Computed values

Compound; Symmetry; Case; Theory; Remark; Result
monoclinic Ru3Si4; C2/m; -; DFT-r2SCAN; -; average distance from the Ru site to its first coordination shell 2.610 Å
trigonal Mo2Re2S5Te3; P3m1; -; DFT (LDA); doubtful: it includes the strain energy of another functional's geometry; E_form -0.45 eV atom⁻¹
PbGeSi; P-3m1; +1.2% biaxial strain in the (0001) plane; DFT-r2SCAN; -; volume 26.7 Å³/atom
orthorhombic Cd8SeTe7; Pmm2; -; SCAN+rVV10; -; electron band mass 0.07 m₀
monoclinic Pd4Ag5; C2/m; (001)-plane biaxial strain: +1.5%; MS0; -; DOS within ~0.2 eV of EF 0.407 states/eV per atom
monoclinic Ag2Cd2InGa; Pm; (001)-plane biaxial strain: +3.6%; DFT-HSE06; doubtful: it relaxed to a cell whose proportions differ from the given one's by over 8%; "DOS within ~0.2 eV of EF 0.307 states/eV per atom; total energy per atom referenced to zero strain 16.10 meV per atom; mean in-plane stress (negative in compression) 3.111 GPa"
tetragonal CO2; P4_2/mnm; P = 1 GPa; rev-vdW-DF2; -; lowest zone-center optical phonon frequency (negative if imaginary) 111.4 1/cm
hexagonal CaHOBr; P6_3mc; -; DFT-r2SCAN; -; bulk modulus B 44 GPa
triclinic C34H42N6NiS4; P-1; -; DFT (LDA); doubtful: the cell isn't fully relaxed; calculated bandgap 0.56 eV
orthorhombic CS2; Cmce; (010)-plane biaxial strain: +4.5%; rVV10; -; volume 25.7 Å³/atom
SrNi2O6; P-31m; -; DFT-PBEsol; "doubtful: two programs disagree under PBEsol; without LO-TO splitting"; highest phonon wavenumber at q = 0 (without LO–TO splitting) 638 1/cm
monoclinic Sc3Pd4Zn2; C2/m; -; DFT (LDA); -; DOS within ~0.2 eV of EF 0.520 states/eV per atom